Task: estimate the r2SCAN+rVV10 result for a Si atom (in C4H12NO3Si; bonded to 2 H and N, and to O of the surface) of the adsorbed product of the step O-SiH2(NEt2)* + O3 → O-SiH2(NEtCHMe-OOOH)* (earlier: SiH2(NEt2)2 binds at O-H and loses NEt2 as HNEt2) on α-cristobalite SiO2(101) with 4.9 single silanols per nm² (coverage 0.61 per nm²) (remark: the product may have lower forms).
Answer: length of the Si–H bond 1.48 Å, length of the Si–N bond 1.73 Å, Si–O bond length to the surface 1.63 Å and vertical distance above the highest heavy atom of the adsorbate-free surface 1.5 Å